DFT results

scalar-relativistic Hartree-Fock run on isolated neutral Mo–Mo diatomic system, lowest electronic state found, relative to the separate atoms (remark: not checked against measurements) finished: energy relative to the separated atoms at R = 0.3 Å = 10545.2 eV, energy relative to the separated atoms at R = 0.35 Å = 7175.7 eV, energy relative to the separated atoms at R = 0.4 Å = 5098.9 eV, energy relative to the separated atoms at R = 0.45 Å = 3572.7 eV, energy relative to the separated atoms at R = 0.5 Å = 2573.0 eV, energy relative to the separated atoms at R = 0.6 Å = 1450.1 eV
scalar-relativistic LDA run on an isolated pair of neutral Ar and Ta atoms, lowest electronic state found, classical scattering by the repulsive part of the potential, by centre-of-mass energy (remark: not checked against measurements) finished: momentum transfer cross-section σ_mt at a collision energy of 100 eV = 4.24 Å², momentum transfer cross-section σ_mt at a collision energy of 300 eV = 2.59 Å², momentum transfer cross-section σ_mt at a collision energy of 1000 eV = 1.38 Å², momentum transfer cross-section σ_mt at a collision energy of 3000 eV = 0.716 Å²
HISS run on O vacancy with added H near the interface of SiO2 on the polar faces of 4H-SiC, 0.9 Å into the amorphous SiO2 from interface 1, the Si face, (0001), of 4H-SiC against SiO2 (remark: one site in one model; a metastable level in HSE06; the passivant doesn't stay bonded at the defect; the same calculation in HSE06 missed its lab check) finished: thermodynamic transition level ε(+3/+2) relative to the 4H-SiC valence band maximum = 1.05 eV
r2SCAN run on amorphous Ga-Zn-O with Ga:Zn = 1:2, Zn atom (neighbours O at 1.92, 1.94, 1.97 and 2.17 Å; nearest metal Ga at 2.91 Å; 2.41 Å from the defect) at interstitial H (charge +1; as a hydroxyl; nearest metals Zn at 2.3 Å, Zn at 2.4 Å, Ga at 2.5 Å, Zn at 2.5 Å and Zn at 2.6 Å) (remark: such values missed their lab check; a learned potential made the glass) finished: zinc-67 quadrupolar coupling C_Q = 22.7 MHz, quadrupole asymmetry parameter η = 0.32
ωB97M-V//ωB97X-D3(BJ) run on the gas-phase ion-pair formation e⁻ + HfOI → HfO⁺ + I⁻ + e⁻ (remark: not checked against measurements) finished: E_th (thermochemical, 0 K) = 7.66 eV
PBEsol ΔSCF on r2SCAN+rVV10 geometries run on OH-terminated m-HfO₂(1̄11) (terminal OH: 2.3 nm⁻², bridging OH: 2.3 nm⁻²), Si atom (bonded to 2 H and 2 N, and to O of the surface) of intact adsorbed SiH2(NHtBu)2, coverage 0.76 per nm² (remark: not checked against measurements) finished: core-level Si 2p3/2 binding-energy shift (relative to Si bonded to 2 H and 2 N in gaseous SiH2(NHtBu)2) = -0.47 eV
transition-state theory on r2SCAN+rVV10 run on disordered RuO₂ layer on Ru(0001), with 3.8 OH per nm² (a model of ruthenium's native oxide), reaction O-[C3H9Si]* + HfCl4 → O-HfCl3* + [C3H9Si]Cl at a full inhibitor layer of (dimethylamino)trimethylsilane (bound by SiMe3(NMe2) + H* → SiC3H9* + C2H7N; 2.5 per nm²), 1.57 nm² cell, gas at 10 Pa (remark: not checked against measurements; one patch of a glass that a learned potential made; with estimated vibrations) finished: base-10 logarithm of the Arrhenius A factor for reaction from the adsorbed precursor state in s⁻¹ at 250 °C = 10.9, log10 of the rate constant from the adsorbed state in s⁻¹ at 250 °C = -10.9
B2GP-PLYP-D3(BJ)//ωB97X-D3(BJ) run on loss of OCH₂CF₃ from SiCl₃(OCH₂CF₃) to give SiCl₃ in the gas phase (remark: not checked against measurements) finished: BDE(0 K) = 5.02 eV
HSE06 on r2SCAN geometries run on a-In–Ga–Zn–O with cation ratio In:Ga:Zn = 3:1:2, Zn atom (bonded to 4 O at 1.92 to 2.02 Å), defect-free, quenched sample 2 (remark: such values missed their lab check; a learned potential made the glass) finished: zinc-67 quadrupolar coupling C_Q = 11.4 MHz
ωB97X-D3(BJ) run on gas-phase reaction WCl5 + SiH3NHSiH3 → W(N(SiH3)2)Cl4 + HCl, second reactant: a molecular model of an imide bridge; surface modeled: silicon nitride finished: W–Cl interatomic distance for the bond that reacts in the first reactant = 2.30 Å, Mayer bond order of the first reactant's reacting tungsten–chlorine bond = 1.10, q_Hirshfeld(W) in the first reactant = 0.51 e, reacting H-N bond distance in reactant 2 = 1.01 Å, Mayer bond order of the second reactant's reacting hydrogen–nitrogen bond = 0.91
rev-vdW-DF2 run on Ag_6 on single-layer WSe₂, lowest form found, unreacted with the surface (remark: the same calculation in r2SCAN+rVV10 missed its lab check) finished: energy gain per atom on clustering of isolated adatoms (positive if clustering is favorable) = 1.12 eV, reaction energy for cluster(N) → cluster(N−1) + isolated adatom, all adsorbed = 1.91 eV, formation energy per atom relative to the bulk metal = 1.06 eV, per-atom atomization energy of the supported cluster, to free atoms and the bare surface = 1.70 eV, energy to split into supported clusters of 4 and 2 atoms = 1.94 eV, energy to split into supported clusters of 3 and 3 atoms = 2.41 eV
ωB97M-V//ωB97X-D3(BJ) run on the gas-phase dissociation YO(OH) → YO + OH (remark: not checked against measurements) finished: BDE(0 K) = 4.66 eV
ωB97X-D3(BJ) run on gaseous SnCl3(NEt2)⁺, doublet, cation of: trichloro(diethylamido)tin (remark: the ion is at best metastable) finished: Hirshfeld charge of the tin atom = 0.64 e, q_Hirshfeld per Cl atom = -0.07 e, net Hirshfeld charge on the diethylamide ligand = 0.57 e, Hirshfeld spin density on Sn = 0.03, spin population (Hirshfeld) of each chlorine atom = 0.00, NEt2 Hirshfeld spin population = 0.97
r2SCAN+rVV10 run on pseudomorphic Ti film on the bare TiN(100) surface, 1 monolayer finished: surface work function = 3.97 eV, d_min(first layer–N_sub) = 1.99 Å, Bader atomic charge averaged over the first layer = 0.43 e, magnitude of the Hirshfeld spin moment per top-layer atom = 1.11 μ_B, d-band center of the topmost atomic layer (E_F = 0) = 1.07 eV
r2SCAN+rVV10 run on a single Mo adatom on Cu(111) with Au in a quarter of its top layer (remark: not checked against measurements; a lower route may have been missed; the added element's arrangement is assumed) finished: E_exch, barrier for swapping with a top-layer atom = 1.066 eV
LAK on r2SCAN geometries run on a-In–Ga–Zn–O with cation ratio In:Ga:Zn = 10:1:1, O vacancy (charge +1; the missing O was bonded to 3 In; nearest metals In at 2.0 Å, In at 2.2 Å, In at 2.3 Å, In at 3.1 Å and In at 3.6 Å) (remark: not checked against measurements; a learned potential made the glass; it may ionize in a larger cell; this form is never the stable one in HSE06) finished: standard deviation of the full EPR spectrum due to In, Ga and H hyperfine splittings = 261.3 mT, standard deviation σ of the entire In, Ga and H hyperfine pattern in ESR after removing the nucleus with the largest contribution = 44.9 mT, effective fraction of the ~180-atom cell over which the spin is delocalised (participation ratio) = 0.061
r2SCAN-D4//ωB97X-D3(BJ) run on gas-phase ion-pair formation e⁻ + WCl5(OiPr) → WCl4(OiPr)⁺ + Cl⁻ + e⁻ (remark: not checked against measurements) finished: E_th (thermochemical, 0 K) = 6.62 eV
r2SCAN+rVV10 run on slab of InP(001)-2×2 with an adlayer of H atoms, reaction As4(g) → As4* (adsorption of a growth species), one H on each dimer, 1.39 nm² cell finished: change in the cell's outward dipole (with the molecule adsorbed, from the slab before adsorption) = 0.15 e Å
r2SCAN+rVV10 run on amorphous SiO₂ with 4.1 OH/nm², band of the O-H stretch of weakly hydrogen-bonded OH bonded to Si (one mode per cell) at the reacting site after the step O-H* + SiMe3Cl → O-SiMe2Cl* + CH4, 1.5 nm² cell (remark: not checked against measurements; one small patch, and a learned potential made the glass; the product may have lower forms) finished: IR intensity per cell with the field normal to the surface = 12 km/mol
r2SCAN on HSE06 geometries run on beta-silicon nitride, C at the Si position next to C at the Si position, charge +1, spin 1/2, about Cs symmetry, nucleus: C with 4 N at 1.46 to 1.53 Å, part of the defect, 1.46 Å from the atom with the most spin finished: net unpaired spin inside the atomic Voronoi polyhedron = -0.013 electrons
DD-PBE0 on HSE06 geometries run on aluminum nitride, Si at the N position, charge +2, spin 3/2, about C3v symmetry finished: total aluminum spin population = 0.64 electrons, total nitrogen spin population = 0.92 electrons, total silicon spin population = 1.45 electrons
r2SCAN+rVV10 run on HfAl₂O₅ (amorphous), reaction Hf-O + H2O → Hf-OH + H-O of one molecule with one Hf-O bond, at one 2.07 Å bond picked for a low transition state, with the attacked Hf bonded to 7 O, and the leaving O to 2 Al and 1 Hf at angles of 103° and 104° to the bond (remark: barely checked against measurements; a learned potential made the glass; other bonds change too; probably about 0.2 eV too low, to judge by coupled cluster on molecules; the search is unsure in glasses with a metal; the attacked bond doesn't fully break; includes a lasting rearrangement of the glass) finished: barrier height ΔE‡ relative to the infinitely separated molecule and glass = -0.01 eV
vdW-DF2 run on acetylacetone in its enol form on bare W(110), coverage 0.88 per nm², intact (remark: the same calculation in r2SCAN+rVV10 missed its lab check) finished: E_ads (negative for stable adsorption) = -1.48 eV
LAK on r2SCAN geometries run on amorphous In-Zn-O with In:Zn = 1:2, Zn atom (bonded to 4 O at 1.96 to 2.03 Å), defect-free, quenched sample 2 (remark: such values missed their lab check; a learned potential made the glass) finished: zinc-67 quadrupolar coupling C_Q = -10.6 MHz
HSE06 run on α-quartz germania, C interstitial (remark: a lower state may be missing; the host's gap may be too narrow; not converged with the cell's size; this method missed its lab check) finished: E(2+/4+) - E_VBM = 2.18 eV, E_CBM - E(2+/4+) = 3.67 eV
PBEsol on HSE06 geometries run on model 3 of the SiO₂/Si(001) interface, Si dangling bond (backed by three Si, a centre of the Pb family) with added F (charge 0; 0.5 Å into the Si from the interface; nearest its centre are F at 0.8 Å, Si at 0.8 Å and Si at 2.7 Å) in a stack (remark: atoms' shifts narrowly missed their lab check; one small model of the interface) finished: change in initial-state Si 2p binding energy caused by the defect at one atom 3.7 Å from its centre = 0.02 eV, change in Si 2p binding energy on introducing the defect (initial-state model, 2-atom average at 3.9 Å from the defect centre) = 0.00 eV, change in initial-state Si 2p binding energy caused by the defect at one atom 4.0 Å from its centre = 0.00 eV, change in initial-state O 1s binding energy caused by the defect at one atom 4.0 Å from its centre = -0.03 eV, change in initial-state O 1s binding energy caused by the defect at one atom 4.1 Å from its centre = -0.03 eV, change in initial-state Si 2p binding energy caused by the defect at one atom 4.1 Å from its centre = -0.01 eV
r2SCAN run on rutile TiO2 [P42/mnm], Y on Ti's site, charge -1 finished: mean Bader charge on 2 O atoms at 2.1 Å from the defect centre = -1.19 e, mean Bader charge on 4 O atoms at 2.2 Å from the defect centre = -1.19 e, mean Bader charge on 2 Ti atoms at 3.0 Å from the defect centre = 2.32 e, mean Bader charge on 4 O atoms at 3.4 Å from the defect centre = -1.19 e, mean Bader charge on 3 Ti atoms at 3.6 Å from the defect centre = 2.33 e
ωB97M-V/SMD//B3LYP-D4 run on the aqueous cleavage of the Si-C bond of Si(CH3)2(OH)-CH3 (a cluster model of a low-k organosilicate) by acid hydrolysis with H3O⁺, 3 further explicit waters, etchant at 1 mol/L, dissociative path (remark: this method missed its lab check; probably too high, as the hydronium must stay beside the bond) finished: overall free-energy barrier ΔG‡ (25 °C, largest climb from the reactants or any earlier minimum) = 159.4 kJ/mol, log₁₀(k_TST/s⁻¹) per bond (25 °C, [etchant] = 1 M) = -15.1, dilute-limit log k at 25 °C (k = second-order Eyring rate constant per bond in M⁻¹ s⁻¹) = -15.1
rev-vdW-DF2 run on H loss from cyclo[CCHCH(O)CH₂CH₂CH]* to the surface, giving cyclo[CCCH₂CH₂CH(O)CH]* + H*, on Ru(0001) (remark: not checked against measurements) finished: reaction energy with each species adsorbed separately = -0.20 eV
optB88-vdW//rev-vdW-DF2 run on Al(CH₃)₃ adsorbed on the Al-terminated RuAl(100) surface precovered with 14.9 Al atoms/nm², 1.07 nm² cell (remark: the same calculation in rev-vdW-DF2 missed its lab check on clean surfaces; an adsorbed state may be short-lived; the layer is metastable; it binds differently on the clean surface) finished: E_ads − E_ads(clean surface), positive if weaker = 0.82 eV
r2SCAN with semicore states run on amorphous In-Ga-O with In:Ga = 1:1, O atom (bonded to 1 In and 2 Ga at 1.83 to 2.10 Å), defect-free, quenched sample 4 (remark: such values missed their lab check; a learned potential made the glass) finished: ¹⁷O quadrupolar coupling constant C_Q = 6.34 MHz
r2SCAN ΔSCF on r2SCAN+rVV10 geometries run on pristine rhodium (111) substrate, C atom (in CO; bonded to O, and to 3 Rh of the surface) of the adsorbed product of the step CoCp(CO)2 → Co(C5H5)(CO)* + CO*, coverage 1.01 per nm² (remark: not checked against measurements; the product may have lower forms) finished: C 1s binding energy shift vs. C bound to O and Co in gaseous CpCo(CO)2 (adsorbate-free surface's work function added) = -2.42 eV, initial-state part of the C 1s shift (relative to C bonded to O and Co in gaseous CoCp(CO)2, after adding the adsorbate-free surface's work function) = 0.62 eV, final-state (screening) part of the C 1s shift (relative to C bonded to O and Co in gaseous CoCp(CO)2, after adding the adsorbate-free surface's work function) = -3.04 eV